Calculated properties

NaLi3I4 [Pca21] by r2SCAN+rVV10 => largest e_33 over all crystal orientations 0.39 C m⁻², maximum longitudinal piezoelectric strain coefficient 54.3 pC/N, maximum longitudinal piezoelectric voltage coefficient 746.0 mV m/N, maximum shear-mode piezoelectric charge coefficient 66.2 pC/N, hydrostatic piezoelectric charge coefficient 10.5 pC/N, maximum thickness-extensional electromechanical coupling k_t² 15.5 %
YHfO2N [R3m, No. 160] by HSE06 => calculated VBM–CBM gap 3.3 eV
KSnP [P63mc] by r2SCAN+rVV10 => hole effective mass in the heaviest direction 2.54 m_0, energy separation to the next band at the valence band maximum 0.85 eV, smallest vertical gap to the next band up among states near the conduction band edge 0.28 eV, closest approach in energy of the top valence band to the next lower band around the VBM 0.75 eV, average effective mass of the heavier carrier 0.50 m_0, contrast between electron and hole directions 23.3
MoTcZn [I4mm] by isotropic Eliashberg theory in PBEsol => isotropic Eliashberg T_c 12.1 K
Cs2PbI2Br2 [I4/mmm] by HSE06+D3 => cell volume per atom 46 Å3/atom
lithium monoarsenide [P21/c, No. 14] by G0W0 from r2SCAN => lowest direct r2SCAN+G0W0 bandgap 1.43 eV, difference between the direct and fundamental band gaps (G0W0 from r2SCAN) 0.23 eV
CaZn2Ge2 [I4/mmm, No. 139] by r2SCAN, for the best-conducting or the mean polarisation (remark: above a zero of ε1 at 0.94 eV that is too damped to count) => first plasmon energy E_p (best-conducting or mean polarisation) 14.25 eV
Ca2Mg2Cd [I4/mmm, No. 139], wavelength: 532, thickness: 10 by PBEsol => minimum plasma frequency over polarization directions 5.36 eV, reflectance (532 nm) 77 %, LSPR quality factor −ε′/ε″ (λ = 532 nm) 1.88, lightness L* 91, a* value 0.00, yellowness (b*) 7
Li2AgAu [Fm-3m, No. 225] by r2SCAN => calculated VBM–CBM gap 0.0 eV
CaGeH [Cmcm, No. 63] by r2SCAN => cell volume per atom 17 Å3/atom
HoCuSnCl6 [P3, No. 143] by r2SCAN => ε(0) 10
KNaAl2O4 [I-4] by r2SCAN => ε(0) 9
LiBa2AlS4 [P21/m, No. 11] by r2SCAN+rVV10 => magnetic moment 0.0 μB per atom
ThAgPO [P4/nmm] by r2SCAN => theoretical density 9.20 g/cm³, energy relative to competing phases -13 meV atom⁻¹, energy of cohesion 5.83 eV/atom
LiScSi [P4/nmm] by linear response in PBEsol => electron-phonon coupling parameter λ_el-ph 0.18
SrAl2Te4 [I422, No. 97] by r2SCAN+rVV10 => lowest optical phonon frequency at Γ 40 cm-1, highest Γ-point phonon frequency including LO–TO splitting 354 cm-1